* W (110), bare, reaction triazole → C2H2N3* + H* (by C-H scission; triazole = 1,2,4-triazole), in-plane cell area 1.13 nm², pressure of the gas 10 Pa: transition-state theory on r2SCAN+rVV10 (remark: this method missed its lab check on sticking probabilities; a higher saddle may lie on the way; an upper limit; no saddle was found) log10 of the reaction probability per surface collision at 250 °C 0.0